Computed values

- InBi9Sb2 [No. 164]: r²SCAN+rVV10 magnetic moment 0.00 μB/atom
- Ba3SrGa3Al3O12Te [No. 146], temperature: 300: HSE06 share of the heat-carrying phonons' scattering that is by four-phonon collisions at 300 K by the Boltzmann equation in HSE06 13.1 %, free path beyond which half of the heat is carried at 300 K by the Boltzmann equation in HSE06 13.7 nm
- Pb3Sb4O9 [No. 146], (3-1-21) surface: r²SCAN (remark: perhaps lowered by a distortion) surface energy 0.26 J/m2
- LiAgPbSiS4 [I-4], (101) surface: r²SCAN+rVV10 (remark: perhaps lowered by a distortion) surface energy 0.78 J/m2
- CuSi2P3 [No. 9]: HSE06 calculated least direct gap 0.98 eV, density 3.28 g/cm³, energy above competing phases -81 meV/atom
- CaMn4O5 [P-1]: r²SCAN+U share of the positive part of the expansion at 300 K that modes with a negative Grüneisen parameter cancel, by r2SCAN+U 0.00 %, mean linear thermal expansion at 300 K in the full quasi-harmonic approximation by r2SCAN+U 14.3 10⁻⁶/K
- Ni4CoGeO8 [No. 216]: r²SCAN+U shear modulus 87 GPa, Young's modulus 227 GPa
- TaPtAl [No. 194]: HSE06 density 14.18 g/cm³, energy above competing phases 115 meV/atom